DFT results

| compound | space group | system | theory | remark | result |
|---|---|---|---|---|---|
| TiGe₃O₈ | P2/m | neutral point defect V_O (site 4 of 4), periodic cell with 48 atoms | r²SCAN | - | mean radial displacement of the defect's first coordination shell (positive outward) -0.130 Å; displacement d_max of the most displaced host atom 0.644 Å |
| ZrZnInAl | Pmmm | point defect Ag_In, 1 of 8 replaced | HSE06 | - | electronic density of states near the Fermi level (within about 0.4 eV) 0.237 states/eV per atom |
| H₄CoO₂Br₂ | C2/m | - | HSE12s | doubtful | theoretical largest energy gap near the Fermi level 5.105 eV |
| CoC4N2H4Cl2 | - | Si substituting for C in a sheet, 1 in 8 | HSE06 | doubtful: the run may have ended in a false, metastable or unconverged electronic or spin state | valence band maximum below the vacuum level 6.40 eV |
| Al₂NP (010) | Cm | thickness t = 5.2 Å | r2SCAN+D4 | - | EA 4.14 eV |
| ZnCdGaNO₂ | P2₁ | - | r²SCAN | - | formation energy per atom -1.17 eV atom⁻¹ |
| Cd₃STe₂ | P3m1 | - | r2SCAN0 | - | theoretical largest energy gap near the Fermi level 1.883 eV; theoretical HOMO-LUMO energy gap ΔE_HL 1.883 eV |
| TaIrSi | Pnma | Sb substituting for Si, 1 in 8 | r²SCAN | - | electronic density of states near the Fermi level (within about 0.4 eV) 0.320 states/eV per atom |
| U₂SbN₂ | I4/mmm | - | HSE06 | - | magnetic moment per atom 0.61 μB/atom |
| BaCa₂Br₆ | P3̄1m | - | r2SCAN+D3(BJ)+SOC | doubtful | m_e* 0.36 m_0 |
| Ti2VS3 | P6322 | - | PET-OMat-S (machine-learned potential) | - | K_0 128 GPa |
| In₃AsS₂ | Immm | neutral point defect V_As, periodic cell with 30 atoms | HISS | - | electronic density of states near the Fermi level (within about 0.4 eV) 0.194 states/eV per atom |
| K₂ScBiTe₄ | P2/m | point defect As_Te (next to 2 Bi, 3 K and 1 Sc), 1 of 16 replaced | LDA | doubtful: it includes the strain energy of another functional's geometry | substitution energy E_sub 1.55 eV |
| Bi₄SeS₃Cl₄ | Pm | - | r2SCAN+D3(BJ) | - | m_e* 0.63 m_0 |
| B₄PAsSb₂ (112̄0) | R3m | thickness t = 8.7 Å | HSE06 | - | EA 4.41 eV |
| Ba₃Mg₄Zn₄ | I4̄2m | - | MS0 | - | electronic density of states near the Fermi level (within about 0.4 eV) 0.800 states/eV per atom |